Computed values

Task: estimate the RPBE//rev-vdW-DF2 result for H2(ad) → 2 H(ad) on the hfac-precovered Rh(211) surface, 2.2 hfac per nm² (1.78 nm² cell, hfac: hexafluoroacetylacetonate) (remark: the layer rearranges into a lower form than its reference; the search may have missed a lower arrangement of the layer).
Answer: transition-state energy relative to the separately adsorbed products 0.72 eV

Q: What does optB88-vdW//rev-vdW-DF2 give for the reaction Mo(C6H6)2* → Mo(C6H6)* + C6H6* on Mo(110) precovered with 11.4 O per nm² (1.75 nm² cell) (remark: the same calculation in rev-vdW-DF2 missed its lab check on clean surfaces' barriers; the layer rearranges into a higher form than its reference, and a lower one may exist; the layer has a lower arrangement that the search missed; the path may rise further; only an estimate, as no saddle converged)?
A: The transition-state energy relative to the separately adsorbed products is 1.38 eV.

Task: estimate the RPBE//rev-vdW-DF2 result for the reaction SiH3Cl* → SiH2Cl* + H* on Co/Si-terminated CoSi(100) precovered with 1.9 (EtCp) per nm² (in-plane cell area 1.56 nm²).
Answer: transition-state energy relative to the separately adsorbed products 0.41 eV and TS energy vs. gas-phase reactant -0.25 eV

Q: What does rev-vdW-DF2 give for SiH3CH3* → SiH2CH3* + H* on the Si-terminated TaSi2(10-12) surface with 7.9 CH3/nm² preadsorbed (in-plane cell area 1.53 nm²) (remark: this method missed its lab check on clean surfaces' barriers; the surface itself rearranges; the layer rearranges into a higher form than its reference, and a lower one may exist; an adsorbed state may be short-lived; the layer has a lower arrangement that the search missed; counts from the reactant's rearranged layer; the top may be too high, as its layer is in a higher form than the reactant's; only an estimate, as no saddle converged)?
A: The transition-state energy relative to the separately adsorbed products is 0.74 eV.

Q: What does optB88-vdW//rev-vdW-DF2 give for the reaction Al(CH3)3* → Al(CH3)2* + CH3* on Al-terminated γ-TiAl(110) precovered with 8.8 Cl per nm² (1.37 nm² cell) (remark: the same calculation in rev-vdW-DF2 missed its lab check on clean surfaces' barriers; the surface itself rearranges; the layer rearranges into a lower form than its reference; the layer has a lower arrangement that the search missed; counts from the reactant's rearranged layer; the search may have missed a lower arrangement of the layer; may include a further rebuilding of the surface; the layer is metastable)?
A: The transition-state energy relative to the separately adsorbed products is 1.07 eV.

Task: estimate the r2SCAN+rVV10//rev-vdW-DF2 result for the reaction W(cyclo[CCHCHCHCHCH])* → W* + cyclo[CCHCHCHCHCH]* on Si-terminated tetragonal WSi2(112) precovered with 14.5 Si per nm² (1.24 nm² cell) (remark: the same calculation in rev-vdW-DF2 missed its lab check on clean surfaces' barriers; an adsorbed state may be short-lived; the surface itself rearranges; the layer rearranges into a lower form than its reference; the search may have missed a lower arrangement of the layer).
Answer: transition-state energy relative to the separately adsorbed products 0.99 eV

Q: What does RPBE//rev-vdW-DF2 give for SiH3Cl* → SiH3* + Cl* on the Si-terminated NiSi2(111) surface with 5.2 CH2CHCH2/nm² preadsorbed (in-plane cell area 1.15 nm²) (remark: the surface itself rearranges; the layer has a lower arrangement that the search missed; the layer rearranges into a higher form than its reference, and a lower one may exist; the search may have missed a lower arrangement of the layer; only an estimate, as no saddle converged)?
A: The transition-state energy relative to the separately adsorbed products is 2.45 eV.

Task: estimate the rev-vdW-DF2 result for the reaction Rh(CO)2* → Rh(CO)* + CO* on Al/Rh-terminated RhAl(110) precovered with 11.9 Al per nm² (1.01 nm² cell) (remark: this method missed its lab check on clean surfaces' barriers; the surface itself rearranges; the barrier may be too high, as the path starts above the reactants' lowest state).
Answer: transition-state energy relative to the separately adsorbed products 1.08 eV

Q: What does optB88-vdW//rev-vdW-DF2 give for SiH3Cl* → SiH2Cl* + H* on Si-terminated IrSi(011) (b < a < c) with 8.9 Cl nm⁻² preadsorbed (in-plane cell area 1.57 nm²) (remark: the same calculation in rev-vdW-DF2 missed its lab check on clean surfaces' barriers; the layer rearranges into a higher form than its reference, and a lower one may exist; the saddle has no imaginary mode on a rigid slab; DFT didn't follow the whole path)?
A: The transition-state energy relative to the separately adsorbed products is 1.36 eV.

Q: What does r2SCAN+rVV10//rev-vdW-DF2 give for the surface step SiH3CH3* → SiH2CH3* + H* on the Ni termination of δ-Ni2Si(100) (cell axes b < a < c) covered beforehand with 7.6 CH3 per nm² (in-plane cell area 1.05 nm²) (remark: the same calculation in rev-vdW-DF2 missed its lab check on clean surfaces' barriers; the surface itself rearranges; the layer rearranges into a higher form than its reference, and a lower one may exist; the search may have missed a lower arrangement of the layer; getting through the layer probably has a higher barrier)?
A: The transition-state energy relative to the separately adsorbed products is 0.25 eV.

Task: estimate the optB88-vdW//rev-vdW-DF2 result for the reaction cyclo[C(CH2)CCHCHCH]* → cyclo[C(CH)CCHCHCH]* + H* on Si-terminated PtSi(011) (axes b < a < c) precovered with 15.8 Si per nm² (1.58 nm² cell) (remark: the same calculation in rev-vdW-DF2 missed its lab check on clean surfaces' barriers; the surface itself rearranges; the layer rearranges into a lower form than its reference; an adsorbed state may be short-lived; the layer rearranges into a higher form than its reference, and a lower one may exist; the search may have missed a lower arrangement of the layer).
Answer: transition-state energy relative to the separately adsorbed products 1.07 eV

Q: What does optB88-vdW//rev-vdW-DF2 give for the reaction CHNH* → CH* + NH* on Al/Ni-terminated NiAl(110) precovered with 5.3 Al(CH3) per nm² (in-plane cell area 0.94 nm²) (remark: the same calculation in rev-vdW-DF2 missed its lab check on clean surfaces' barriers; an adsorbed state may be short-lived)?
A: The transition-state energy relative to the separately adsorbed products is 1.34 eV.

Task: estimate the RPBE//rev-vdW-DF2 result for the reaction Si2H6* → SiH3SiH2* + H* on Si-terminated Mo3Si(110) precovered with 7.4 Br per nm² (1.35 nm² cell) (remark: the layer rearranges into a higher form than its reference, and a lower one may exist; an adsorbed state may be short-lived).
Answer: transition-state energy relative to the separately adsorbed products 0.73 eV

Task: estimate the optB88-vdW//rev-vdW-DF2 result for the reaction SiH4* → SiH3* + H* on Ni/Si-terminated NiSi(111) precovered with 1.9 Me-amd per nm² (1.54 nm² cell, Me-amd: N,N'-dimethylacetamidinate) (remark: the same calculation in rev-vdW-DF2 missed its lab check on clean surfaces' barriers; the layer rearranges into a higher form than its reference, and a lower one may exist; the search may have missed a lower arrangement of the layer).
Answer: transition-state energy relative to the separately adsorbed products 1.44 eV

Task: estimate the r2SCAN+rVV10//rev-vdW-DF2 result for the reaction Al(CH3)3* → Al(CH3)2* + CH3* on Al-terminated RuAl(100) precovered with 3.1 (Cp) per nm² (in-plane cell area 1.61 nm²) (remark: the same calculation in rev-vdW-DF2 missed its lab check on clean surfaces' barriers; an adsorbed state may be short-lived; the barrier may be far too high, as the path may not begin at the reactant's lowest pose).
Answer: transition-state energy relative to the separately adsorbed products 1.62 eV

Task: estimate the rev-vdW-DF2 result for the elementary step Si2H6* → SiH3SiH2* + H* on the Ru(10-15) surface precovered by 2.4 Me-amd nm⁻² (1.69 nm² cell, Me-amd: N,N'-dimethylacetamidinate) (remark: this method missed its lab check on clean surfaces' barriers; an adsorbate has partly split; an adsorbed state may be short-lived).
Answer: transition-state energy relative to the separately adsorbed products 0.58 eV